Simulation summary

With DFT (r2SCAN), we obtain for CdAs2 in I4122 a total magnetic moment per atom of 0.00 μB/atom.